CaHf3N4 (Cmmm) was studied in PBEsol, where its mean atomic volume equals 12 A^3/atom.
hexagonal Co3Ta (P6_3/mmc, hexagonal) was studied in r2SCAN, where its modulus of rigidity (G) equals 106 GPa and its Young's modulus (Y) equals 272 GPa.
Within HSEsol, tetragonal Mg16SrTe32Zn15 (P-42m, tetragonal) is found to have a calculated energy band gap of 2.4 eV.
orthorhombic AsSbSi (Pbam, orthorhombic) was studied in r2SCAN, where its modulus of rigidity (G) equals 14 GPa and its Young's modulus (Y) equals 32 GPa.
ZrGe7O16 (Immm) was studied in HSE06, where its calculated energy band gap equals 3.8 eV.
Mo2AlB2 (P4/mbm) was studied in r2SCAN, where its ΔE_f equals -0.5 eV per atom.
Within r2SCAN0, monoclinic BiFMg16O31Si7 (Cm, monoclinic) is found to have a signed distance to the hull of all other phases (positive above) of 108 meV atom⁻¹.
In4SnTe4 (I-43m) was studied in HSE06, where its calculated energy band gap equals 1.4 eV.
Within r2SCAN+rVV10, averaged at 300 K, orthorhombic BrCl2In (Fddd, orthorhombic) is found to have a direction-averaged hole mass of 1.38 m0.
tetragonal AsGe2Zr3 (I-4m2, tetragonal) was studied in r2SCAN, where its modulus of rigidity (G) equals 59 GPa and its Young's modulus (Y) equals 153 GPa.
monoclinic CsSnTe2 (C2/m, monoclinic) was studied in HSE06, where its calculated energy band gap equals 1.1 eV.
triclinic F8Ga4H3O4Rb (P1, triclinic) was studied in HSE06, where its calculated smallest direct gap equals 4.93 eV and its calculated energy gap including spin-orbit interaction equals 4.83 eV.
Within r2SCAN, eta-Hf3N2 is found to have a ΔE_f of -1.6 eV per atom.
a (111)-oriented tetragonal ordered TiFe2Ge0.5Si0.5 surface (P4/mmm, tetragonal) (spin-unpolarized) was studied in PBEsol, where its surface energy per unit area equals 3.1 J/m2.
Within r2SCAN, monoclinic MgMo2O7 (P2_1/c, monoclinic) is found to have an ion-clamped dielectric constant (r²SCAN) of 3.01.
Within r2SCAN+rVV10, a (10-11)-oriented trigonal InS3Sb2Se3 surface (P-31m, trigonal) is found to have a work function Φ of 5.2 eV.
a (010)-oriented orthorhombic LaNi surface (Cmcm, orthorhombic) (spin-unpolarized) was studied in r2SCAN, where its surface energy per unit area equals 0.6 J/m2.
a (100)-oriented orthorhombic As2Ga4S3 surface (Cmc2_1, orthorhombic) was studied in r2SCAN+rVV10, where its surface energy per unit area equals 0.7 J/m2.
Within r2SCAN, cubic Be3Ni9Si4 (Pm-3m, cubic) is found to have a calculated energy band gap of 0.0 eV.
triclinic AuBGe7Ni16Pt15Si24 (P1, triclinic) was studied in r2SCAN, where its ΔE_f equals -0.5 eV per atom.
The (210) surface of GaAl3N4 (Pmn21) was studied in r2SCAN, where its surface energy per unit area equals 2.3 J/m2.
trigonal Ca2GeNa4Se2 (P-3m1, trigonal) was studied in r2SCAN, where its bulk modulus equals 30 GPa.
Within PBE0, trigonal C3ClFO3Os (P3_1, trigonal) is found to have a magnetic moment of 0.0 Bohr magnetons per atom.
orthorhombic Ba3CsIrO13RbTa3 (Cmcm, orthorhombic) was studied in r2SCAN+rVV10, where its modulus of rigidity (G) equals 64 GPa and its Young's modulus (Y) equals 162 GPa.
Within r2SCAN+rVV10, against HSE06's band edges, Pb on Bi's site in La3Bi5O8I4Cl4 (Pmm2) is found to have a distance of the deepest charge transition level from the closer band edge of 0.38 eV and a dopant acceptor level above the VBM of 0.38 eV.
Sb7Te (C2/m) was studied in r2SCAN+rVV10, where its mean atomic volume equals 29 A^3/atom.
Within r2SCAN, tetragonal ordered Ba0.5Ca0.5Si2O5 (P4/ncc, tetragonal) is found to have a magnetic moment of 0.0 Bohr magnetons per atom.
orthorhombic AgSe2Y (Pnma, orthorhombic) was studied in r2SCAN, where its mean atomic volume equals 26 A^3/atom.
Within r2SCAN, a (0001)-oriented rhombohedral As2CsCu3O8Rb2 surface (R-3m, rhombohedral) (remark: may be polar) is found to have a surface energy per unit area of 0.7 J/m2.
tetragonal Au6CdPd (I4/mmm, tetragonal) was studied in r2SCAN, where its bulk modulus equals 145 GPa.
Within r2SCAN+rVV10, Mg2Al2Si6C7O3 (P-3m1) is found to have a mean atomic volume of 10 A^3/atom.
Within r2SCAN, interstitial H in NbMo3B5 (Cmcm) is found to have an excess volume of the cell with one added H atom over the pristine cell of 2.7 Å^3.